{"formula": "V₃Sb₂", "sg": "R-3m, rhombohedral", "xc": "DFT-PBE", "volume per atom [Å³ per atom]": 18}